First-principles data

At the r2SCAN level, Ba3TaO6 (C2/m) (remark: has imaginary modes; may be too low, without LO-TO splitting) shows a highest phonon frequency of 727 cm-1.